antiperovskite Sm3AlC, Sn substituting for Al (Sn(Al)), 1 of 8 replaced by r2SCAN => substitution energy E_sub -1.85 eV